At the RPBE-D3//r2SCAN+rVV10 level, CO2 adsorbed on hydroxylated α-Al2O3(0001), with 15.3 bridging OH per nm² (coverage 0.73 per nm², intact) (remark: not checked against measurements) shows an adsorbate binding energy Eb (more negative = stronger binding) of -0.38 eV.